formula	case	method	result
second transition state in the aqueous cleavage of the Ti-O bond of Ti(OH)3-OTi(OH)3 (a cluster model of TiO2) by acetic acid	3 further explicit waters, etchant at 1 mol/L, a path on which the metal first binds the new group; at this point: H transfer	B3LYP-D4/C-PCM	Ti–O distance to the leaving group 2.092 Å; imaginary frequency (absolute value) 830 cm^-1
aqueous OH⁻ cleavage transition state of the Ti-O bond in the Ti(OH)3-OTi(OH)3 cluster model of TiO2	1 further explicit water, etchant at 1 mol/L, hydrolysis; at this point: Ti-O breaks	B3LYP-D4/C-PCM	Ti–O distance to the leaving group 2.826 Å; imaginary frequency (absolute value) 95 cm^-1
gas-phase protolysis Ti(CH3CH(CH3)O)4 + CH3OH → Ti(CH3CH(CH3)O)3(CH3O) + CH3CH(CH3)OH	-	ωB97X-D3(BJ)	reacting Ti-O bond length in reactant 1 1.80 Å; Mayer bond order (MBO) of the reactive Ti–O bond in the first reactant 0.97; q(Ti) (Hirshfeld, reactant 1) 0.60 e; reacting H-O bond distance in reactant 2 0.96 Å; MBO(H–O) for the reacting bond in the second reactant 0.98
the gas-phase protolysis Ti(N(CH3)2)2Cl2 + HCOOH → Ti(N(CH3)2)2(HCOO)Cl + HCl	-	ωB97X-D3(BJ)	Ti-O bond length in the first product (bond formed by the reaction) 2.12 Å; Mayer bond order (MBO) of the newly formed Ti–O bond in the first product 1.02; net atomic charge of Ti in the first product by Hirshfeld partitioning 0.49 e; length of the new hydrogen–chlorine bond in the second reaction product 1.28 Å; H–Cl Mayer bond order in the second product (new bond) 0.99
the second transition state in the aqueous cleavage of the Ti-O bond of Ti(OH)3-OTi(OH)3 (a cluster model of TiO2) by HF2⁻	2 further explicit waters, etchant at 1 mol/L, a path on which the metal first binds the new group; at this point: Ti-F forms	B3LYP-D4/C-PCM	Ti–O distance to the leaving group 1.894 Å; imaginary frequency (absolute value) 88 cm^-1; length of the forming Ti–F bond 2.459 Å; angle between the incoming and leaving groups at the reaction center 88 °